Calculated properties

With first-order quasi-harmonic phonons in HSE06 (with r2SCAN's k-mesh correction), we obtain for Cs2GaAlTe4 (cesium gallium aluminum telluride) (space group No. 121) a proportion of the positive thermal expansion contribution cancelled by negative-Grüneisen phonons at room temperature in HSE06 of 0.00 %.